Computed values

SevenNet-l3i5 (machine-learned potential) predicts that BaBi2Sc2S7 in R32 (remark: without LO-TO splitting) has a highest zone-center phonon frequency of 403 cm⁻¹.